At the GGA-PBEsol level, CuAgAl2Br8 in C2 (remark: doubtful: it relaxed to a cell whose proportions differ from the given one's by over 8%) shows a direction-averaged optical dielectric constant of 3.502 and a directionally averaged long-wavelength refractive index of 1.871.

At the GGA-PBEsol level, Ba5P4 in Cmce (under biaxial strain of +3% in the (001) plane) (remark: doubtful) shows a direction-averaged optical dielectric constant of 9.919 and a directionally averaged long-wavelength refractive index of 3.150.

According to SOGGA11, BaSr5Si2O10 in Fmm2 (-2.4% biaxial strain in the (001) plane) has a direction-averaged optical dielectric constant of 3.564 and a directionally averaged long-wavelength refractive index of 1.888.

At the GGA-PBEsol level, Mg2SiGeN4 in Pc shows a direction-averaged optical dielectric constant of 4.715 and a directionally averaged long-wavelength refractive index of 2.171.

According to PBEsol+D3(BJ), Au2ZnCl4 in I-4 (remark: doubtful) has a direction-averaged optical dielectric constant of 4.729 and a directionally averaged long-wavelength refractive index of 2.175.

According to GGA-PBEsol, CaMg2CdO4 in Cmmm (under biaxial strain of +3% in the (001) plane) has a direction-averaged optical dielectric constant of 4.176 and a directionally averaged long-wavelength refractive index of 2.043.

At the r²SCAN level, BaCaScTaO6 in F-43m shows a direction-averaged optical dielectric constant of 4.433, a directionally averaged long-wavelength refractive index of 2.105 and a ne − no of 0.000.

According to GGA-PBEsol, CdZn3SeTe3 in R3m (remark: doubtful) has a direction-averaged optical dielectric constant of 8.883 and a directionally averaged long-wavelength refractive index of 2.980.